First-principles data

Formula & Space group & Case & Method & Remark & Result \\
\hline
wurtz-kesterite ZnCu$_{2}$SiS$_{4}$ & - & conduction electrons & r2SCAN with spin–orbit coupling & - & Seebeck coefficient at 600 K and a carrier concentration of 1e+18 cm⁻³ -466 uV/K; Seebeck coefficient at 600 K and a carrier concentration of 1e+19 cm⁻³ -284 uV/K; Seebeck coefficient at 600 K and a carrier concentration of 1e+20 cm⁻³ -176 uV/K; Seebeck coefficient at 600 K and a carrier concentration of 1e+21 cm⁻³ -89 uV/K \\
FeON & I4/mmm & - & r2SCAN & - & phonon free energy at 50 K 72 meV/atom; phonon free energy at 100 K 71 meV/atom; phonon free energy at 200 K 62 meV/atom; phonon free energy at 298 K 46 meV/atom; phonon free energy at 600 K -42 meV/atom; phonon free energy at 1000 K -213 meV/atom \\
G-phase Al$_{16}$Ni$_{7}$Sc$_{6}$ & - & - & r2SCAN & - & ω$_{max}$ 397 1/cm; phonon band centre 239 1/cm; T$_{D}$ derived from the average phonon frequency 459 K; largest phonon DOS gap 18 1/cm; E$_{ZPE}$ 44.5 meV/atom; specific heat at constant volume at 298 K 0.577 J/(g K) \\
C$_{6}$H$_{12}$Li$_{2}$O$_{12}$S$_{2}$ & P$\bar{1}$ & - & r2SCAN+rVV10 and r2SCAN & - & electron polaron coupling constant α 7.64; Frohlich coupling strength for holes 8.79; mean longitudinal optical phonon energy 73 meV \\
Zn$_{5}$Mg$_{7}$La & Imm2 & - & r2SCAN & - & maximum phonon energy 36 meV \\
RbZnH$_{2}$Se$_{2}$O$_{6}$Br & P2/c & at a temperature of 300 K & r2SCAN & - & ω at 50% κ$_{ph}$ accumulation 36 1/cm; ω at 90% κ$_{ph}$ accumulation 145 1/cm \\
NaHSO$_{4}$·H$_{2}$O & Cc & - & r2SCAN & signs depend on the cell's orientation & piezoelectric strain constant d31 4.7 pC/N; piezoelectric strain constant d32 -0.9 pC/N; piezoelectric strain constant d33 1.1 pC/N; piezoelectric strain constant d35 -14.1 pC/N \\
NdTlTe$_{2}$ & R$\bar{3}$m & at a temperature of 300 K & r2SCAN+rVV10 & - & phonon frequency below which 50% of the heat is carried for a grain size of 100 nm 31 1/cm; phonon frequency below which 90% of the heat is carried for a grain size of 100 nm 117 1/cm \\